First-principles data

Q: What does r2SCAN give for MgFe5 [F-43m]?
A: The wavelength (dip in reflectance) is 440 nm and the reflectance (dip in reflectance) is 54 %.

Q: What does r2SCAN give for Sc3GeN [Cmcm]?
A: The nearest neighbours (Sc–N) is 2.23 Å and the nearest neighbours (Sc–Ge) is 2.84 Å.